Simulation summary

## quartz (silica) in P3<sub>2</sub>21, Ag-on-Si substitution (AgSi), net spin 1 μB at charge -2 and 0 μB at charge -3, in a metastable form at charge -2
HISS results
remark: an unsure charge correction; this method missed its lab check
trap level E<sub>t</sub> − E<sub>v</sub> (3-/2-): 6.73 eV
trap depth E<sub>c</sub> − E<sub>t</sub> (3-/2-): 2.24 eV

## amorphous InGaZnO<sub>4</sub> quenched at 270 K/ps, O atom (bonded to 4 In; to 4 In and 1 Zn without the defect; 3.99 Å from the defect) at an O vacancy with one H 2.1 Å away (charge -1; as H on metal; the missing O was bonded to 1 Ga and 3 Zn; the metals nearest to the vacant site are Ga at 1.7 Å, Zn at 1.8 Å, Zn at 2.0 Å, Zn at 2.6 Å and Zn at 2.7 Å)
DFT-r2SCAN results
remark: not checked against measurements; a learned potential made the glass; it may ionize in a larger cell; metals trap two of the electrons, and in HSE06 such forms are almost never as stable as charge +1; includes a lasting rearrangement of the glass; without the cell's charged background, about 0.2 eV higher per unit of positive charge; with the core hole its sign may differ
initial-state O 1s core-level shift (CLS) from the mean O binding energy in the defect-free film: 0.12 eV
initial-state O 1s core-level binding energy shift relative to the same atom in the defect-free structure: -0.09 eV

## elementary step cyclo[CH<sub>2</sub>CH<sub>2</sub>CH<sub>2</sub>CHCHCH]* → 1,3-CHD* + H* over Ir(100), chd: 1,3-cyclohexadiene
rev-vdW-DF2 results
remark: not checked against measurements
energy of reaction with all species adsorbed separately: -0.56 eV

## monoclinic hafnium oxide in P2<sub>1</sub>/c, N–N complex (NO–NO), on the O site with 3 Hf neighbours at a mean 2.08 Å and the O site with 3 Hf neighbours at a mean 2.08 Å, net spin 1 μB at charge +3 and 2 μB at charge +2, in a metastable form at charge +2
DFT-r2SCAN results
remark: it has rearranged away from the named sites; such values missed their lab check
E<sub>rel</sub> (q = +3, from the q = +2 geometry): 1.32 eV
Huang–Rhys factor S for relaxation in charge state +3 from the geometry of charge state +2: 36
effective mode energy in charge state +3, one-dimensional +3/+2 configuration coordinate: 32 meV
E<sub>rel</sub> (q = +2, from the q = +3 geometry): 1.32 eV
Huang–Rhys factor S for relaxation in charge state +2 from the geometry of charge state +3: 31
effective mode energy in charge state +2, one-dimensional +3/+2 configuration coordinate: 37 meV